Simulation summary

r2SCAN+rVV10 gives Y3Bi2Te (Immm) (wavelength: 1310, thickness: 10) a least plasma energy over polarisations of 3.75 eV, a ratio of the second-greatest to the greatest of the three principal plasma energies of 0.98, a width of the clear window above the lowest plasmon of 0.01 eV, a reflectance at 1310 nm of 58 %, a plasmonic quality −ε1/ε2 at 1310 nm of 1.27 and a lightness L* of 67.